First-principles data

K2Zn2O3 in P21/c, no. 14
functional: r²SCAN
density: 4.12 g/cm³
energy above competing phases: 1 meV/atom
cohesive energy: 3.43 eV/atom

NdAlTeO6 in P-31c
functional: r²SCAN
density: 5.78 g/cm³
energy above competing phases: -15 meV/atom

Janus SnSeS in P3m1, no. 156
functional: r2SCAN+rVV10
density: 5.15 g/cm³
energy above competing phases: 14 meV/atom
cohesive energy: 3.55 eV/atom

NaIr4Sb12 in Im-3, no. 204
functional: r²SCAN
density: 9.07 g/cm³
energy above competing phases: 20 meV/atom
cohesive energy: 3.91 eV/atom
states at Fermi level: 0.29 per eV per atom

Gd3InO6 in R-3
functional: r2SCAN+rVV10
density: 7.60 g/cm³
energy above competing phases: 8 meV/atom
cohesive energy: 6.56 eV/atom

LaGeBi in Cmcm, no. 63
functional: r2SCAN+rVV10
density: 8.22 g/cm³
energy above competing phases: 26 meV/atom
cohesive energy: 4.46 eV/atom
states at Fermi level: 0.29 per eV per atom

α-Ta5Si3 in I4/mcm
functional: r²SCAN
density: 13.00 g/cm³
energy above competing phases: -61 meV/atom
cohesive energy: 7.39 eV/atom
states at Fermi level: 0.33 per eV per atom
measured: density 13.03 g/cm³ (α, B3Cr5 type)

La7Rh5 in C2/m
functional: r²SCAN
density: 7.43 g/cm³
energy above competing phases: 19 meV/atom
cohesive energy: 5.26 eV/atom
states at Fermi level: 0.62 per eV per atom

CaV13O18 in P1, no. 1
functional: r2SCAN+U
density: 4.80 g/cm³
energy above competing phases: 27 meV/atom

La2MnPd9 in P4/mmm, no. 123
functional: r²SCAN
density: 10.28 g/cm³
energy above competing phases: 31 meV/atom
cohesive energy: 4.64 eV/atom
states at Fermi level: 0.50 per eV per atom

Tm3Pt in Pnma
functional: r²SCAN
density: 11.23 g/cm³
energy above competing phases: 8 meV/atom
states at Fermi level: 0.94 per eV per atom

Sc5SiSe4 in I4/m, no. 87
functional: r²SCAN
density: 4.61 g/cm³
energy above competing phases: 4 meV/atom
cohesive energy: 5.16 eV/atom
states at Fermi level: 0.48 per eV per atom

ScGe2 in Cmcm
functional: r²SCAN
density: 5.72 g/cm³
energy above competing phases: 20 meV/atom
cohesive energy: 4.50 eV/atom
states at Fermi level: 0.37 per eV per atom

Ni3Cu5 in Cmmm
functional: OFR2
density: 9.44 g/cm³
states at Fermi level: 0.64 per eV per atom

thallium tantalum selenide in I-43m, no. 217
functional: r2SCAN+rVV10
density: 7.55 g/cm³
energy above competing phases: -40 meV/atom
cohesive energy: 3.95 eV/atom

BaDyCuTe3 in Cmcm
functional: r²SCAN
density: 6.57 g/cm³
energy above competing phases: -31 meV/atom

HfZr7 in P-6m2, no. 187
functional: r²SCAN
density: 7.25 g/cm³
energy above competing phases: 24 meV/atom
cohesive energy: 5.76 eV/atom
states at Fermi level: 0.74 per eV per atom

CaV4S8 in F-43m, no. 216
functional: r²SCAN
density: 3.23 g/cm³
energy above competing phases: 132 meV/atom
cohesive energy: 4.63 eV/atom

Sc3Bi2Se in P-3m1, no. 164
functional: r²SCAN
density: 7.07 g/cm³
energy above competing phases: 45 meV/atom
cohesive energy: 4.32 eV/atom
states at Fermi level: 0.35 per eV per atom

silicon diarsenide in Pnma, no. 62
functional: r2SCAN+D4
density: 4.19 g/cm³
energy above competing phases: -33 meV/atom
measured: SiAs2 (Pbam): density 4.3 g/cm³

K2Zn5As4 in Cmcm, no. 63
functional: r2SCAN+rVV10
density: 5.04 g/cm³
energy above competing phases: -3 meV/atom
cohesive energy: 2.49 eV/atom

Nb2SbS2 in P21/m, no. 11
functional: r²SCAN
density: 5.93 g/cm³
energy above competing phases: 84 meV/atom
cohesive energy: 5.19 eV/atom
states at Fermi level: 0.32 per eV per atom

Mg7Ga in Fm-3m, no. 225
functional: r²SCAN
density: 2.31 g/cm³
energy above competing phases: 51 meV/atom
cohesive energy: 1.86 eV/atom
states at Fermi level: 0.38 per eV per atom

ErYAl2O6 in Pmc21
functional: r²SCAN
density: 6.69 g/cm³
energy above competing phases: 1 meV/atom

V7Co6 in R-3m, no. 166
functional: r²SCAN
density: 7.74 g/cm³
energy above competing phases: 73 meV/atom
cohesive energy: 4.78 eV/atom
states at Fermi level: 0.99 per eV per atom

Ba2PrInTe5 in Cmc21, no. 36
functional: r2SCAN+rVV10
density: 5.81 g/cm³
energy above competing phases: -13 meV/atom

CaAcHg2 in Fm-3m, no. 225
functional: r2SCAN+rVV10
density: 9.44 g/cm³
energy above competing phases: -36 meV/atom
cohesive energy: 2.51 eV/atom
states at Fermi level: 0.66 per eV per atom

V7Pd in I4/mmm
functional: r²SCAN
density: 7.20 g/cm³
energy above competing phases: 9 meV/atom
cohesive energy: 4.69 eV/atom
states at Fermi level: 0.80 per eV per atom

LaThPb6 in P4/mmm, no. 123
functional: r²SCAN
density: 11.23 g/cm³
energy above competing phases: 0 meV/atom
cohesive energy: 3.78 eV/atom
states at Fermi level: 0.60 per eV per atom

η-AuSn4 in Ccce, no. 68
functional: r²SCAN
density: 8.76 g/cm³
energy above competing phases: 85 meV/atom
cohesive energy: 3.27 eV/atom
states at Fermi level: 0.43 per eV per atom
measured: AuSn4 (Aea2): density 8.931 g/cm³ (297.8 K, specific gravity of alloy at this composition)

Y6CdSi2 in Immm
functional: r²SCAN
density: 4.87 g/cm³
energy above competing phases: 12 meV/atom
cohesive energy: 4.45 eV/atom
states at Fermi level: 0.65 per eV per atom

TaBSe in P-3m1, no. 164
functional: r2SCAN+rVV10
density: 9.88 g/cm³
energy above competing phases: -33 meV/atom
cohesive energy: 6.66 eV/atom
states at Fermi level: 0.16 per eV per atom